When Pt2ZnSi (P21/m) is calculated with PBEsol, the ⟨dNN⟩ (Zn site, 8-fold coordination) is 2.676 Å.